{"compound": "PSG with a 1:8 P:Si atomic ratio (modeled as Si32P4O74)", "system": "reaction P=O + H2 → P(H)-OH of one molecule with one P=O bond, at one 1.45 Å bond picked for a low transition state, with the attacked P bonded to 4 O, and the double bond's O to 1 P, at the transition state", "method": "r2SCAN+rVV10", "remark": "the glass is a bond-switching model; other bonds change too; the highest of 2 saddles; a higher saddle may lie on the way", "imaginary wavenumber with the rest of the glass held still [cm-1]": 322, "distance from the attacked P to the double bond's O [Å]": 1.51, "distance from the attacked P to the molecule's attacking H [Å]": 2.52, "distance from the molecule's attacking H to the transferred H [Å]": 1.03, "distance from the double bond's O to the transferred H [Å]": 1.18}
{"compound": "LaAlO3 with an amorphous structure", "system": "reaction La-O + H2 → La-H + H-O of one molecule with one La-O bond, one representative 2.5 Å bond, the attacked lanthanum having 8 O neighbours and the leaving O having 1 Al and 3 La neighbours at 92°, 98° and 104° from the bond, at the transition state", "method": "r2SCAN+rVV10", "remark": "a learned potential made the glass; other bonds change too; leaves out any barrier to the bond's final parting", "imaginary wavenumber with the rest of the glass held still [cm-1]": 521, "distance from the attacked La to the leaving O [Å]": 2.66, "distance from the attacked La to the molecule's attacking H [Å]": 2.62, "distance from the molecule's attacking H to the transferred H [Å]": 1.83, "distance from the leaving O to the transferred H [Å]": 0.98}
{"compound": "Al3O3N with an amorphous structure", "system": "reaction Al-O + NH3 → Al-NH2 + H-O of one molecule with one Al-O bond, at one 1.77 Å bond picked as typical, with the attacked Al bonded to 3 O and 1 N, and the leaving O to 3 Al at angles of 112° and 114° to the bond, at the transition state", "method": "r2SCAN+rVV10", "remark": "a learned potential made the glass; other bonds change too; the attacked bond doesn't fully break; a higher saddle may lie on the way", "imaginary wavenumber with the rest of the glass held still [cm-1]": 701, "distance from the attacked Al to the leaving O [Å]": 1.89, "distance from the attacked Al to the molecule's N [Å]": 1.98, "distance from the molecule's N to the transferred H [Å]": 2.79, "distance from the leaving O to the transferred H [Å]": 0.97}
{"compound": "Si4O5N2 with an amorphous structure", "system": "reaction Si-N + HBr → Si-Br + H-N of one molecule with one Si-N bond, TS for attack on Si with 4 N ligands, at one bond of length 1.62 Å selected for a low transition state, leaving N attached to 2 Si at 142° relative to the bond", "method": "r2SCAN+rVV10", "remark": "a learned potential made the glass; the highest of 2 saddles; the attacked bond doesn't fully break", "imaginary wavenumber with the rest of the glass held still [cm-1]": 39, "distance from the attacked Si to the leaving N [Å]": 1.63, "distance from the attacked Si to the molecule's Br [Å]": 3.73, "distance from the molecule's Br to the transferred H [Å]": 1.44, "distance from the leaving N to the transferred H [Å]": 2.44}
{"compound": "a-C:H with a hydrogen content of 36 at.% (simulation cell C96H54)", "system": "reaction C=C + HCl → C(Cl)-CH of one molecule with one C=C bond, at one 1.34 Å bond picked for a low transition state, with the attacked C bonded to 3 C, and the double bond's other C to 1 H and 2 C at angles of 110° and 126° to the bond, at the transition state", "method": "r2SCAN+rVV10", "remark": "the glass is a bond-switching model", "imaginary wavenumber with the rest of the glass held still [cm-1]": 109, "distance from the attacked C to the double bond's other C [Å]": 1.42, "distance from the attacked C to the molecule's Cl [Å]": 3.14, "distance from the molecule's Cl to the transferred H [Å]": 1.96, "distance from the double bond's other C to the transferred H [Å]": 1.19}
{"compound": "Si36F8O68 model of FSG (SiOF) containing 7 atom % F", "system": "reaction Si-F + H2S → Si-SH + HF of one molecule with one Si-F bond, at one 1.58 Å bond picked as typical, with the attacked Si bonded to F at 1.58, O at 1.60, O at 1.62 and O at 1.62 Å, and the leaving F to 1 Si, at the transition state", "method": "r2SCAN+rVV10", "remark": "the glass is a bond-switching model", "imaginary wavenumber with the rest of the glass held still [cm-1]": 694, "distance from the attacked Si to the leaving F [Å]": 1.93, "distance from the attacked Si to the molecule's S [Å]": 2.26, "distance from the molecule's S to the transferred H [Å]": 1.53, "distance from the leaving F to the transferred H [Å]": 1.28}